Crystal	Case	Method	Remark	Mean bond distance of the stretching bonds [angstrom]	Cartesian interatomic force constant along the bond [eV/Å²]
amorphous SiO₂ surface with 4.1 OH groups per nm²	band of the Mo-Cl stretch of Cl bonded to Mo (one mode per cell) at the reacting site after the step O-H* + (O)2MoCl3* → (O)3MoCl2* + HCl (earlier: MoCl5 binds at O-H and loses Cl as HCl, then the grafted group loses Cl as HCl to another O-H), supercell cross-section 1.5 nm²	r²SCAN+rVV10	one small patch, and a learned potential made the glass; the product may have lower forms	2.244	16.0